| Crystal | Symmetry | Functional | Mean atomic volume [Å³/atom] |
|---|---|---|---|
| LaAlSeS | No. 6 | BEEF-vdW | 24 |